With ωB97M-V/SMD//B3LYP-D4, we obtain for the second transition state in the aqueous oxidation of the Si-H bond of Si(SiH3)(CH3)(OH)-H (a cluster model of silicon with carbon) by H2O2 (3 further explicit waters, etchant at 1 mol/L, multistep oxidation; at this point: H-O forms, Si-H breaks, O-O breaks and H transfer) a Si-H WBO (bond to leaving group) of 0.66, a q_IAO(central Si) of 1.13 e and a charge of the departing H atom in the intrinsic atomic orbital basis of -0.23 e.
Calculations on the intermediate in the aqueous cleavage of the Si-H bond of Si(OH)2F-H by HF (3 further explicit waters, etchant at 1 mol/L, associative path; at this point: adduct) with ωB97M-V/SMD//B3LYP-D4 yield a Si-H WBO (bond to leaving group) of 0.82, a q_IAO(central Si) of 1.72 e and a charge of the departing H atom in the intrinsic atomic orbital basis of -0.25 e.
Calculations on the first transition state in the aqueous cleavage of the Si-H bond of Si(OSiH3)3-H (a cluster model of silicon's native oxide) by acid hydrolysis with H3O⁺ (3 further explicit waters, etchant at 1 mol/L, associative path; at this point: Si-O forms) with ωB97M-V/SMD//B3LYP-D4 yield a Si-H WBO (bond to leaving group) of 0.85, a q_IAO(central Si) of 1.63 e, a charge of the departing H atom in the intrinsic atomic orbital basis of -0.19 e and a Wiberg bond index of the forming Si–O bond of 0.22.
Calculations on the first transition state in the aqueous cleavage of the Si-H bond of Si(NH2)3-H (a cluster model of hydrogen-rich nitride or polysilazane) by OH⁻ (3 further explicit waters, etchant at 1 mol/L, associative path; at this point: Si-O forms and H transfer) with ωB97M-V/SMD//B3LYP-D4 yield a Si-H WBO (bond to leaving group) of 0.83, a q_IAO(central Si) of 1.48 e, a charge of the departing H atom in the intrinsic atomic orbital basis of -0.24 e and a Wiberg bond index of the forming Si–O bond of 0.23.
Calculations on the second transition state in the aqueous cleavage of the Si-H bond of SiH(SiH3)2-H (a cluster model of silicon) by H2F3⁻ (3 further explicit waters, etchant at 1 mol/L, associative path; at this point: Si-H breaks and 2 H transfers) with ωB97M-V/SMD//B3LYP-D4 yield a Si-H WBO (bond to leaving group) of 0.36, a q_IAO(central Si) of 0.60 e and a charge of the departing H atom in the intrinsic atomic orbital basis of -0.31 e.
With ωB97M-V/SMD//B3LYP-D4, we obtain for the first intermediate in the aqueous cleavage of the Si-H bond of Si-H at a corner of a ten-atom cage cut from silicon and capped with H, as on a (111) face (a cluster model of silicon) by F⁻ (3 further explicit waters, etchant at 1 mol/L, associative path; at this point: adduct) a Si-H WBO (bond to leaving group) of 0.91, a q_IAO(central Si) of 0.32 e, a charge of the departing H atom in the intrinsic atomic orbital basis of -0.13 e and a new-bond Si–F Wiberg index of 0.22.
With ωB97M-V/SMD//B3LYP-D4, we obtain for the first transition state in the aqueous oxidation of the Si-H bond of Si-H at a corner of a ten-atom cage cut from silicon and capped with H, as on a (111) face (a cluster model of silicon) by H2O2 (3 further explicit waters, etchant at 1 mol/L, multistep oxidation; at this point: Si-O forms and 2 H transfers) a Si-H WBO (bond to leaving group) of 0.91, a q_IAO(central Si) of 0.29 e, a charge of the departing H atom in the intrinsic atomic orbital basis of -0.13 e and a Wiberg bond index of the forming Si–O bond of 0.27.
Calculations on the first transition state in the aqueous cleavage of the Si-H bond of SiH(SiH3)2-H (a cluster model of silicon) by OH⁻ (no further explicit waters, etchant at 1 mol/L, associative path; at this point: Si-O forms) with ωB97M-V/SMD//B3LYP-D4 yield a Si-H WBO (bond to leaving group) of 0.96, a q_IAO(central Si) of 0.20 e and a charge of the departing H atom in the intrinsic atomic orbital basis of -0.12 e.
With ωB97M-V/SMD//B3LYP-D4, we obtain for the second transition state in the aqueous cleavage of the Si-H bond of Si(SiH3)(NH2)(OH)-H (a cluster model of silicon with nitrogen) by OH⁻ (3 further explicit waters, etchant at 1 mol/L, associative path; at this point: Si-H breaks and 2 H transfers) a Si-H WBO (bond to leaving group) of 0.15, a q_IAO(central Si) of 1.44 e and a charge of the departing H atom in the intrinsic atomic orbital basis of -0.47 e.
With ωB97M-V/SMD//B3LYP-D4, we obtain for the second transition state in the aqueous oxidation of the Si-H bond of SiHF2-H by HO2⁻ (3 further explicit waters, etchant at 1 mol/L, multistep oxidation; at this point: 2 H transfers) a Si-H WBO (bond to leaving group) of 0.86, a q_IAO(central Si) of 1.45 e and a charge of the departing H atom in the intrinsic atomic orbital basis of -0.23 e.
Calculations on the second transition state in the aqueous cleavage of the Si-H bond of Si-H on the dimer of a nine-atom cage cut from Si(100) and capped with H (a cluster model of silicon) by water (3 further explicit waters, in pure water, associative path; at this point: Si-H breaks and 2 H transfers) with ωB97M-V/SMD//B3LYP-D4 yield a Si-H WBO (bond to leaving group) of 0.42, a q_IAO(central Si) of 0.53 e and a charge of the departing H atom in the intrinsic atomic orbital basis of -0.31 e.
With ωB97M-V/SMD//B3LYP-D4, we obtain for the intermediate in the aqueous oxidation of the Si-H bond of Si(OSiH3)3-H (a cluster model of silicon's native oxide) by H2O2 with H3O⁺ (3 further explicit waters, etchant at 1 mol/L, its parts already together, multistep oxidation; at this point: adduct) a Si-H WBO (bond to leaving group) of 0.83, a q_IAO(central Si) of 1.61 e and a charge of the departing H atom in the intrinsic atomic orbital basis of -0.19 e.
With ωB97M-V/SMD//B3LYP-D4, we obtain for the first transition state in the aqueous cleavage of the Si-H bond of Si(SiH3)(CH3)(OH)-H (a cluster model of silicon with carbon) by OH⁻ (3 further explicit waters, etchant at 1 mol/L, associative path; at this point: Si-O forms) a Si-H WBO (bond to leaving group) of 0.83, a q_IAO(central Si) of 1.07 e, a charge of the departing H atom in the intrinsic atomic orbital basis of -0.25 e and a Wiberg bond index of the forming Si–O bond of 0.17.
Calculations on the second transition state in the aqueous cleavage of the Si-H bond of Si(OSiH3)2(SiH3)-H (a cluster model of silicon's native oxide) by F⁻ (3 further explicit waters, etchant at 1 mol/L, associative path; at this point: Si-H breaks and H transfer) with ωB97M-V/SMD//B3LYP-D4 yield a Si-H WBO (bond to leaving group) of 0.14, a q_IAO(central Si) of 1.52 e and a charge of the departing H atom in the intrinsic atomic orbital basis of -0.32 e.
Calculations on the intermediate in the aqueous cleavage of the Si-H bond of Si(OSiH3)(SiH3)2-H (a cluster model of silicon's native oxide) by water (3 further explicit waters, in pure water, associative path; at this point: adduct) with ωB97M-V/SMD//B3LYP-D4 yield a Si-H WBO (bond to leaving group) of 0.90, a q_IAO(central Si) of 0.71 e and a charge of the departing H atom in the intrinsic atomic orbital basis of -0.17 e.
Calculations on the second transition state in the aqueous cleavage of the Si-H bond of Si(OSiH3)(SiH3)(OH)-H (a cluster model of silicon with oxygen) by water (3 further explicit waters, in pure water, associative path; at this point: Si-H breaks and H transfer) with ωB97M-V/SMD//B3LYP-D4 yield a Si-H WBO (bond to leaving group) of 0.38, a q_IAO(central Si) of 1.40 e and a charge of the departing H atom in the intrinsic atomic orbital basis of -0.29 e.
With ωB97M-V/SMD//B3LYP-D4, we obtain for the second transition state in the aqueous oxidation of the Si-H bond of SiH-H on an edge of a ten-atom cage cut from silicon and capped with H, as on a (100) face (a cluster model of silicon) by H2O2 (3 further explicit waters, etchant at 1 mol/L, multistep oxidation; at this point: H-O forms, Si-H breaks and O-O breaks) a Si-H WBO (bond to leaving group) of 0.70, a q_IAO(central Si) of 0.55 e and a charge of the departing H atom in the intrinsic atomic orbital basis of -0.12 e.
With ωB97M-V/SMD//B3LYP-D4, we obtain for the transition state in the aqueous oxidation of the Si-H bond of Si(SiH3)3-H (a cluster model of silicon) by peracetic acid with HF (3 further explicit waters, etchant at 1 mol/L, its parts already together, one-step oxidation; at this point: Si-O forms, H-O forms, Si-H breaks, O-O breaks and 4 H transfers) (remark: probably too high, as this functional overestimates saddles with a long O-O bond) a Si-H WBO (bond to leaving group) of 0.62, a q_IAO(central Si) of 0.04 e, a charge of the departing H atom in the intrinsic atomic orbital basis of 0.02 e and a Wiberg bond index of the forming Si–O bond of 0.12.
Calculations on the first transition state in the aqueous oxidation of the Si-H bond of Si(GeH3)F2-H (a cluster model of SiGe) by peracetic acid (3 further explicit waters, etchant at 1 mol/L, multistep oxidation; at this point: Si-O forms and H transfer) with ωB97M-V/SMD//B3LYP-D4 yield a Si-H WBO (bond to leaving group) of 0.87, a q_IAO(central Si) of 1.34 e, a charge of the departing H atom in the intrinsic atomic orbital basis of -0.20 e and a Wiberg bond index of the forming Si–O bond of 0.30.
With ωB97M-V/SMD//B3LYP-D4, we obtain for the first transition state in the aqueous cleavage of the Si-H bond of SiHF2-H by HF (3 further explicit waters, etchant at 1 mol/L, associative path; at this point: Si-F forms and 2 H transfers) a Si-H WBO (bond to leaving group) of 0.89, a q_IAO(central Si) of 1.50 e, a charge of the departing H atom in the intrinsic atomic orbital basis of -0.19 e and a Wiberg bond index of the forming Si–F bond of 0.12.
With ωB97M-V/SMD//B3LYP-D4, we obtain for the first transition state in the aqueous cleavage of the Si-H bond of Si-H on the dimer of a nine-atom cage cut from Si(100) and capped with H (a cluster model of silicon) by HF2⁻ (3 further explicit waters, etchant at 1 mol/L, associative path; at this point: Si-F forms) a Si-H WBO (bond to leaving group) of 0.94, a q_IAO(central Si) of 0.22 e, a charge of the departing H atom in the intrinsic atomic orbital basis of -0.10 e and a Wiberg bond index of the forming Si–F bond of 0.13.
With ωB97M-V/SMD//B3LYP-D4, we obtain for the first transition state in the aqueous cleavage of the Si-H bond of Si(SiH3)2F-H (a cluster model of silicon) by OH⁻ (3 further explicit waters, etchant at 1 mol/L, associative path; at this point: Si-O forms and 2 H transfers) a Si-H WBO (bond to leaving group) of 0.92, a q_IAO(central Si) of 0.72 e, a charge of the departing H atom in the intrinsic atomic orbital basis of -0.15 e and a Wiberg bond index of the forming Si–O bond of 0.14.
Calculations on the first transition state in the aqueous oxidation of the Si-H bond of Si(OSiH3)3-H (a cluster model of silicon's native oxide) by HO2⁻ (3 further explicit waters, etchant at 1 mol/L, multistep oxidation; at this point: Si-O forms) with ωB97M-V/SMD//B3LYP-D4 yield a Si-H WBO (bond to leaving group) of 0.84, a q_IAO(central Si) of 1.64 e, a charge of the departing H atom in the intrinsic atomic orbital basis of -0.20 e and a Wiberg bond index of the forming Si–O bond of 0.15.
Calculations on the intermediate in the aqueous cleavage of the Si-H bond of SiH(SiH3)2-H (a cluster model of silicon) by water (helped by NH3) (3 further explicit waters, etchant at 1 mol/L, associative path; at this point: adduct) with ωB97M-V/SMD//B3LYP-D4 yield a Si-H WBO (bond to leaving group) of 0.90, a q_IAO(central Si) of 0.39 e, a charge of the departing H atom in the intrinsic atomic orbital basis of -0.17 e and a new-bond Si–O Wiberg index of 0.33.